First-principles data

## Cd2HfSnO6 (space group C2/m)
LDA results
formation energy from the elements: -2.23 eV/atom

## AsCuTi (space group P6₃/mmc)
PBE results
crystallographic density D_x: 6.788 g cm⁻³
nearest-neighbor distance averaged over all atoms: 2.467 angstrom
length of lattice vector a: 3.953 angstrom
unit-cell parameter c: 6.736 angstrom
mean distance between the arsenic site and the 11 closest atoms: 2.782 angstrom

## L10 CoNi (space group P4/mmm)
PBEsol results
net spin moment: 1.16 Bohr magnetons per atom
experimental value: CoNi (Fm-3m): saturation moment per atom = 1.2 μB (extrapolated to 0 K and infinite field, magnetic induction)

## ordered LiGa₀.₅Al₁.₅ (space group Pmmm)
PET-OMat-S (machine-learned potential) results
remark: without LO-TO splitting
highest phonon wavenumber at q = 0 (without LO–TO splitting): 510 cm⁻¹

## ordered Cd₀.₅Hg₀.₅Br₂ (space group P4̄m2), biaxially strained by -0.75% in the (001) plane
PET-MAD-S 1.6+D3(BJ) (machine-learned potential) results
E(ε) − E(0): 0.282 meV atom⁻¹
average in-plane stress (σ_xx + σ_yy)/2 (tensile > 0): -0.183 GPa

## ordered RbCl₀.₈I₀.₂ (space group P4/mmm), same cell size and shape as Cs₅Cl₄I
WC results
computed E_g: 3.55 eV

## BrLiNV (space group P6̄m2)
LDA results
remark: doubtful: it includes the strain energy of another functional's geometry
formation energy from the elements: -1.07 eV/atom

## ZnPbO2 (space group P4mm), at 3 GPa
HSE06@PBE results
computed E_g: 2.70 eV

## NaPb₃ (space group P4/mmm)
WC results
electronic DOS in a window of about ±0.4 eV centered on the Fermi energy: 0.419 states/eV per atom

## Li₂NbO₆V (space group R3)
WC results
hole eff. mass (directional harmonic avg.): 2.486 m₀

## ordered Cs₀.₂₅K₀.₇₅Cl (space group Pm3̄m)
r2SCAN results
V/N: 34.6 Å³ per atom

## yttrium orthoscandate (space group R32)
HSEsol results
computed E_g: 6.07 eV
experimental value: YScO3 (amorphous): band gap = 6.0 eV (film)

## B2 AlIr, pressure: 8 GPa
r2SCAN results
intraband plasma frequency ω_p (isotropic average): 4.361 eV
ρ_0λ averaged over transport directions: 24.21 10⁻¹⁶ Ω m²

## ScInAl2O6 (space group R3)
PBE results
electron effective mass m*: 0.39 m₀

## rock-salt ScN (space group Fm-3m)
r2SCAN results
arithmetic mean of the Voigt and Reuss shear moduli: 168.8 GPa
Hill Young's modulus E_H: 401.2 GPa
elastic stiffness coefficient c11: 422.4 GPa
elastic stiffness coefficient c12: 110.7 GPa
elastic stiffness coefficient c44: 178.0 GPa

## N₂NbTi (space group P4/mmm), ε_[001] = -0.5%, uniaxial
LDA results
electronic DOS in a window of about ±0.2 eV centered on the Fermi energy: 0.421 states/eV per atom
average v_F: 8.525 10⁵ m/s
E(ε) − E(0): 0.641 meV atom⁻¹
σ_uniaxial (tensile > 0): -3.722 GPa

## Mn2TiMoO7 (space group Cm)
r²SCANh results
net spin moment: 0.91 Bohr magnetons per atom

## magnesium titanium trioxide (space group P4mm)
vdW-DF results
remark: doubtful
hole eff. mass (directional harmonic avg.): 1.411 m₀

## ordered Ga₀.₅Al₀.₅P (space group R3m)
PBE results
V/N: 20.9 Å³ per atom

## ordered Hg₀.₅Zn₀.₅S (space group P6₃mc), ε_[112̄0] = +1.6%, uniaxial
MACE-MPA-0+D3(BJ) (machine-learned potential) results
E(ε) − E(0): 0.958 meV atom⁻¹
σ_uniaxial (tensile > 0): 0.846 GPa

## NiPdSn₈ (space group C222)
PBE results
V/N: 24.8 Å³ per atom

## CuIn₄ (space group I4/mmm)
PBE results
formation energy from the elements: 0.06 eV/atom

## CuAu-I ordered GaInAs2 (space group P-4m2)
PBE0 results
computed E_g: 1.35 eV
experimental value: Ga0.5In0.5As (alloy): band gap = 0.8 eV (polycrystal, 100 K, direct, n = 5e16 to 2.5e18 cm-3, photoconductivity)

## ordered In₀.₅Ga₀.₅O (space group R3m)
PBE+D2 results
remark: doubtful: it includes the strain energy of another functional's geometry
formation energy from the elements: -1.21 eV/atom

## ordered PbHf₀.₅Ti₀.₅O₃ (space group P4/mmm)
MACE-MPA-0+D3(BJ) (machine-learned potential) results
remark: without LO-TO splitting
highest phonon wavenumber at q = 0 (without LO–TO splitting): 739 cm⁻¹

## ordered BaZr₀.₅Ti₀.₅O₃ (space group Amm2)
SevenNet-l3i5 (machine-learned potential) results
V/N: 14.3 Å³ per atom

## ReS₂Se₂Sn (space group P3m1), -3% strain along [112̄0], no Poisson relaxation
PBE+D3(BJ) results
nearest-neighbor distance averaged over all atoms: 2.523 angstrom
shortest Sn nearest-neighbour distance: 2.553 angstrom
maximum distance from Sn to its first-shell neighbors: 2.714 angstrom

## O₆PbSr₂Zr (space group Pmm2)
PBEsol results
V/N: 14.7 Å³ per atom

## Al₃AsSb₂ (space group P3m1), biaxially strained by -2% in the (101̄0) plane
PBEsol results
remark: without LO-TO splitting
highest phonon wavenumber at q = 0 (without LO–TO splitting): 366 cm⁻¹

## ordered Hf₀.₅Zr₀.₂₅Ti₀.₂₅O₂ (space group I4̄2m)
MACE-MPA-0 (machine-learned potential) results
V/N: 11.2 Å³ per atom

## lithium metagermanate (space group Cmc2₁), biaxially strained by -0.5% in the (010) plane
r2SCAN results
lowest zone-center optical phonon frequency (negative if imaginary): 155.7 cm⁻¹

## AgCrSeTe (space group R3m), biaxially strained by +3% in the (0001) plane
PBEsol results
length of lattice vector a: 3.934 angstrom
unit-cell parameter c: 20.80 angstrom
crystallographic density D_x: 6.547 g cm⁻³
nearest-neighbor distance averaged over all atoms: 2.638 angstrom
shortest Ag nearest-neighbour distance: 2.655 angstrom
maximum distance from Ag to its first-shell neighbors: 2.855 angstrom